{"formula": "underdense amorphous InGaZnO4 of density 5.24 g/cm³", "case": "O atom (bonded to 1 In, 1 Ga and 1 Zn at 1.85 to 2.08 Å), defect-free, melt-quenched sample 8", "xc": "r²SCAN with semicore states", "remark": "such values missed their lab check; a learned potential made the glass", "electric quadrupole coupling constant C_Q of the O-17 nucleus [MHz]": 4.74}